| Crystal | System | Method | Remark | Quadrupole coupling C_Q of ¹⁷O [MHz] | Field-gradient asymmetry η |
|---|---|---|---|---|---|
| underdense amorphous InGaZnO4 of density 4.75 g/cm³ | O atom (bonded to 2 In, 1 Ga and 1 Zn; 3.00 Å from the defect) at an O vacancy holding two H (charge 0; as two H on metals; the missing O was bonded to 2 In, 1 Ga and 1 Zn; nearest metals Zn at 2.0 Å, Ga at 2.4 Å, In at 2.5 Å, In at 2.5 Å and Ga at 3.3 Å) | r2SCAN meta-GGA | such values missed their lab check; a learned potential made the glass | 3.23 | 0.52 |